Calculations on HfS2 (space group P-3m1) (1T polytype, in tension along [2-1-10], other stresses relaxed) with r2SCAN+rVV10 (remark: past the first instability in r2SCAN+rVV10) yield a minimum acoustic wave modulus ρv_min² (15% strain in tension) of 4.7 GPa and a minimum acoustic wave modulus ρv_min² (22.5% strain in tension) of 5.7 GPa.
Calculations on cubic ZrN (space group No. 225) (in biaxial tension in (110), equal strains in the plane, free along its normal) with r²SCAN yield a ρv² of the softest acoustic branch as q → 0 (ε_biaxial = 8%) of 78.3 GPa.
With r²SCAN, we obtain for cubic CuI (space group No. 216) (in tension along [100], other stresses relaxed) a minimum acoustic wave modulus ρv_min² (22.5% strain in tension) of 2.0 GPa and a minimum acoustic wave modulus ρv_min² (27.5% strain in tension) of 1.0 GPa.
With r²SCAN, we obtain for cubic Al3Sc (space group No. 221) (L12 structure, in compression along [110], other stresses relaxed) a minimum Christoffel stiffness over all directions and polarizations (12% strain in compression) of 40.2 GPa and a minimum Christoffel stiffness over all directions and polarizations (16% strain in compression) of 12.5 GPa.
Calculations on rhombohedral Sb2Te3 (space group No. 166) (tetradymite structure, in tension along [10-10], other stresses relaxed) with r2SCAN+rVV10 yield a minimum acoustic wave modulus ρv_min² (5% strain in tension) of 10.7 GPa.
Calculations on cubic AlAs (space group No. 216) (in compression along [110], other stresses relaxed) with r²SCAN yield a minimum Christoffel stiffness over all directions and polarizations (12% strain in compression) of 3.1 GPa.
Calculations on hexagonal TiSi2 (space group No. 180) (C40 structure, in shear on (0001) along [-12-10], other stresses relaxed) with r²SCAN yield an effective elastic constant of the slowest sound wave at shear strain γ = 17.5% of 33.1 GPa and an effective elastic constant of the slowest sound wave at shear strain γ = 24.5% of 41.9 GPa.